First-principles data

Task: estimate the DFT-PBEsol result for TaVPt2 (space group P4/mmm) (on the lattice of VCrPt2) (remark: doubtful).
Answer: density of states within about 0.4 eV of the Fermi level 0.624 states/eV per atom

Q: What does hybrid DFT (HSE06) give for silicon ditelluride (SiTe2) (space group Pa-3, cubic)?
A: The density of states within about 0.4 eV of the Fermi level is 0.469 states/eV per atom.

Task: estimate the MGGAC result for CrPt4 (space group P-1, triclinic) ((100) in-plane biaxial strain of -3.6%).
Answer: density of states within about 0.4 eV of the Fermi level 1.021 states/eV per atom and largest spin moment on one atom 3.116 μB

Task: estimate the rMS-RPBEl result for In4GaAlN3As3 (space group Cm, monoclinic) (at 15 gigapascals) (remark: doubtful: the cell's symmetry or starting geometry may have kept it from a lower structure).
Answer: density of states within about 0.4 eV of the Fermi level 0.189 states/eV per atom